Computed values

Formula	Symmetry	Case	Method	Result
LiNa2F4	Fd-3m	In substituting for Na, 12.5% In	r2SCAN meta-GGA	unit-cell parameter a 8.889 Å; mean dopant-site bond length (CN = 6) 2.090 Å; lattice volume change on a per-atom basis -0.012 %
YPtAl	Pnma	(010) surface plane, 6.6 Å film	r2SCAN meta-GGA	⟨dNN⟩ 2.638 Å; slab thickness d between the centres of the outermost atoms 4.384 Å; minimum interatomic distance 2.521 Å